Al$_{7}$NP$_{6}$ (I$\bar{4}$m2) | HSE06 | theoretical smallest direct gap: 2.216 eV
MgO (magnesium monoxide), shear strain of +4.5% between the [001] and [110] directions | PBEsol | wavenumber of the lowest-lying optical phonon at the Brillouin zone centre (negative if imaginary): 384.5 cm⁻¹
Ag$_{2}$CuPbTe$_{4}$ (I$\bar{4}$2m) | PBEsol | K$_{0}$: 49 GPa
Pb$_{6}$SiO$_{8}$ (F$\bar{4}$3m), at the lattice parameters of Sn$_{6}$SiO$_{8}$ | MS1 | energy at which optical absorption first reaches 10 per micrometre: 3.151 eV | optical reflectivity at a wavelength of 589 nm: 19.62 % | real part of the complex refractive index at 589 nm: 2.590 | Im(ñ) at 589 nm: 0.000 | real part of the complex refractive index at 193 nm: 1.505 | Im(ñ) at 193 nm: 1.520
Al5P2As3 (Imm2), on the lattice of Ga5P2As3 | r2SCAN0 | theoretical band-gap energy: 2.95 eV
Ba$_{5}$Se$_{4}$Te (Immm) | rev-vdW-DF2 | directionally averaged hole effective mass (harmonic mean): 0.431 mₑ
Rh6AsP3 (Fmm2) | PBEsol | electronic density of states near the Fermi level (within about 0.4 eV): 0.557 states/eV per atom | maximum zone-centre phonon frequency ω$_{max}$ of the modelled cell: 417.1 cm⁻¹
CrCo5 (P-62m), on the lattice of CrIr5 | r2SCAN (remark: doubtful: this method may have relaxed the cell to another structure than the given one; without LO-TO splitting) | highest optical phonon frequency at Γ: 311 cm⁻¹
AgSn2 (Fm-3m), +1.6% biaxial strain in the (111) plane, other dimensions held | PET-OMAD-S (machine-learned potential) | energy difference ΔE with respect to the unstrained lattice: 4.445 meV atom⁻¹ | mean in-plane stress (negative in compression): 1.936 GPa
Sn$_{3}$Si$_{7}$ (I$\bar{4}$m2), under biaxial strain of -1% in the (001) plane | GFN1-xTB (tight binding) | cell volume per atom: 24.7 Å^3/atom
KAgBr$_{2}$ (P4/nmm) | r2SCAN+D3(BJ)-ATM | cell volume per atom: 32.4 Å^3/atom
TiTaV$_{2}$Ge$_{2}$ (P4mm) | SevenNet-0 (machine-learned potential) (remark: without LO-TO splitting) | highest optical phonon frequency at Γ: 277 cm⁻¹
Ni2NbPO7 (Cm) | r2SCAN+rVV10 (remark: not the ground state) | formation energy per atom: -2.12 eV per atom
HfV$_{3}$O$_{8}$ (Immm) | r2SCAN | average distance between Hf and its 6 nearest neighbours: 2.060 angstrom
HgZnTe$_{2}$ (Pmc2$_{1}$) | LDA | cell volume per atom: 30.1 Å^3/atom
Ga3BP3Sb (P3m1) | r2SCAN (remark: without LO-TO splitting) | highest optical phonon frequency at Γ: 572 cm⁻¹
Li$_{2}$CdSiSe$_{2}$STe (Cm), under biaxial strain of +2.4% in the (001) plane | PBEsol | wavenumber of the lowest-lying optical phonon at the Brillouin zone centre (negative if imaginary): 50.59 cm⁻¹ | mean clamped-ion dielectric constant: 6.335 | long-wavelength refractive index n$_{∞}$ averaged over polarisation directions: 2.517
Ca$_{2}$PdCuAl$_{4}$ (Amm2) | PBEsol (remark: without LO-TO splitting) | highest optical phonon frequency at Γ: 329 cm⁻¹
Y$_{3}$ScIr$_{4}$ (P4/mmm) | LDA (VWN) | theoretical band-gap energy: 0.00 eV
HfNbCSn (P6$_{3}$mc) | HSE06 | electronic density of states near the Fermi level (within about 0.2 eV): 0.449 states/eV per atom
Sr$_{2}$AuSb (Amm2) | PET-OMAD-S (machine-learned potential) (remark: without LO-TO splitting) | highest optical phonon frequency at Γ: 139 cm⁻¹
HfZr$_{3}$C (Pm$\bar{3}$m) | MACE-MPA-0 (machine-learned potential) | cell volume per atom: 19.6 Å^3/atom
HgGaSSe (R3m) | HSE06+D3(BJ) | theoretical band-gap energy: 0.00 eV
TiNi$_{2}$Pt$_{2}$ (C2/m) | r2SCAN | average distance between Ni and its 12 nearest neighbours: 2.655 angstrom | average distance between Pt and its 12 nearest neighbours: 2.672 angstrom
TaTi$_{2}$Ni$_{6}$Al$_{3}$ (Immm) | HSE06 | formation energy per atom: -0.58 eV per atom
Mn2Ge (P63/mmc), +1.5% shear strain between [0001] and [11-20] | PBEsol | wavenumber of the lowest-lying optical phonon at the Brillouin zone centre (negative if imaginary): -55.83 cm⁻¹
TeCl$_{3}$ (Cm) | DSH | theoretical smallest direct gap: 4.874 eV
Sc2SnGeO7 (Cm) | PBEsol | cell volume per atom: 13.3 Å^3/atom
GeTi$_{3}$O$_{8}$ (P2/m) | HSE06 | theoretical smallest direct gap: 3.175 eV
RhCuTe$_{4}$ (P2/m), P = 8 GPa | optB88-vdW | electronic density of states near the Fermi level (within about 0.2 eV): 0.444 states/eV per atom
MoNi$_{2}$Al (P4/mmm), shear strain of +4.5% between the [110] and [001] directions | HSE06 (remark: without LO-TO splitting) | highest optical phonon frequency at Γ: 348 cm⁻¹
HfZrO$_{4}$ (hafnium zirconate) (Pc), under biaxial strain of +1% in the (001) plane | HSE06 | theoretical band-gap energy: 5.49 eV